{"compound": "orthorhombic K2S3O6 (potassium trithionate)", "space_group": "Pnma", "method": "r2SCAN", "bulk over shear modulus": 2.16, "longitudinal sound speed [km/s]": 3.60, "transverse sound speed [km/s]": 1.93, "mean sound speed [km/s]": 2.15, "Debye temperature [K]": 247, "minimum lattice thermal conductivity [W/(m K)]": 0.62}
{"compound": "Cr8ZnAl3", "space_group": "P4/mmm", "method": "r2SCAN", "remark": "metallic, and in good metals electrons carry most of the heat", "bulk over shear modulus": 1.01, "longitudinal sound speed [km/s]": 6.68, "transverse sound speed [km/s]": 4.37, "mean sound speed [km/s]": 4.79, "Debye temperature [K]": 599, "minimum lattice thermal conductivity [W/(m K)]": 1.5}
{"compound": "hexagonal Hf3Zr3GeSb2", "space_group": "P-62m", "method": "r2SCAN", "remark": "metallic, and in good metals electrons carry most of the heat", "bulk over shear modulus": 1.88, "longitudinal sound speed [km/s]": 4.74, "transverse sound speed [km/s]": 2.64, "mean sound speed [km/s]": 2.94, "Debye temperature [K]": 316, "minimum lattice thermal conductivity [W/(m K)]": 0.72}
{"compound": "tetragonal Cr5SiB2", "space_group": "I4/mcm", "method": "r2SCAN", "remark": "metallic, and in good metals electrons carry most of the heat", "bulk over shear modulus": 1.03, "longitudinal sound speed [km/s]": 7.84, "transverse sound speed [km/s]": 5.10, "mean sound speed [km/s]": 5.60, "Debye temperature [K]": 762, "minimum lattice thermal conductivity [W/(m K)]": 2.1}
{"compound": "GaSb3(PO4)6", "space_group": "R3", "method": "r2SCAN", "bulk over shear modulus": 1.39, "longitudinal sound speed [km/s]": 6.09, "transverse sound speed [km/s]": 3.69, "mean sound speed [km/s]": 4.08, "Debye temperature [K]": 517, "minimum lattice thermal conductivity [W/(m K)]": 1.4}
{"compound": "orthorhombic Hf2Zr6Co3Au", "space_group": "C222", "method": "r2SCAN", "remark": "metallic, and in good metals electrons carry most of the heat", "bulk over shear modulus": 4.57, "longitudinal sound speed [km/s]": 3.92, "transverse sound speed [km/s]": 1.61, "mean sound speed [km/s]": 1.83, "Debye temperature [K]": 203, "minimum lattice thermal conductivity [W/(m K)]": 0.56}
{"compound": "trigonal MgHg4S5", "space_group": "P3m1", "method": "r2SCAN+rVV10", "bulk over shear modulus": 4.29, "longitudinal sound speed [km/s]": 3.50, "transverse sound speed [km/s]": 1.47, "mean sound speed [km/s]": 1.67, "Debye temperature [K]": 170, "minimum lattice thermal conductivity [W/(m K)]": 0.42}
{"compound": "triclinic C12H12F6N4Si", "space_group": "P-1", "method": "r2SCAN+rVV10", "bulk over shear modulus": 3.12, "longitudinal sound speed [km/s]": 4.63, "transverse sound speed [km/s]": 2.20, "mean sound speed [km/s]": 2.47, "Debye temperature [K]": 355, "minimum lattice thermal conductivity [W/(m K)]": 1.2}
{"compound": "triclinic Ni2CrV3(PO4)6", "space_group": "P1", "method": "r2SCAN+U", "bulk over shear modulus": 2.51, "longitudinal sound speed [km/s]": 8.17, "transverse sound speed [km/s]": 4.16, "mean sound speed [km/s]": 4.66, "Debye temperature [K]": 611, "minimum lattice thermal conductivity [W/(m K)]": 1.8}
{"compound": "rhombohedral CoPdF6", "space_group": "R-3", "method": "r2SCAN+U", "bulk over shear modulus": 1.40, "longitudinal sound speed [km/s]": 4.20, "transverse sound speed [km/s]": 2.54, "mean sound speed [km/s]": 2.81, "Debye temperature [K]": 364, "minimum lattice thermal conductivity [W/(m K)]": 0.98}
{"compound": "CoFeCrO4", "space_group": "Imma", "method": "r2SCAN+U", "bulk over shear modulus": 2.67, "longitudinal sound speed [km/s]": 7.55, "transverse sound speed [km/s]": 3.77, "mean sound speed [km/s]": 4.23, "Debye temperature [K]": 577, "minimum lattice thermal conductivity [W/(m K)]": 1.8}
{"compound": "orthorhombic La3NS3", "space_group": "Pnma", "method": "r2SCAN", "bulk over shear modulus": 1.87, "longitudinal sound speed [km/s]": 4.25, "transverse sound speed [km/s]": 2.38, "mean sound speed [km/s]": 2.65, "Debye temperature [K]": 272, "minimum lattice thermal conductivity [W/(m K)]": 0.60}